Calculations on the (100) face of Cs₂WO₄ (cesium tungsten oxide) (No. 62) (Cs termination above 3 O, W and CsO, from the bulk band edges) with HSE06 yield a conduction band minimum below the vacuum level of 0.8 eV.